DFT results

dielectric-dependent r2SCAN hybrid on r2SCAN geometries gives Sb on Si's site at the perfect 60° dislocation in Si (space group Fd-3m) (Burgers vector 1/2⟨110⟩, line along ⟨110⟩, glide plane (111), core structure: glide set, with a 5/7 ring and its core atoms paired along the line, one defect per 15.4 Å of line) (remark: the same calculation in r2SCAN missed its lab check) a defect–dislocation binding energy for q = +1, positive for attraction of 0.49 eV.